PBEsol predicts that Ti2CrWC4 (space group R-3m) (remark: doubtful: the cell and its end members may not have kept one structure) has an E_mix (ref. TiCrC2 and TiWC2, both R-3m) of 9.469 meV/atom.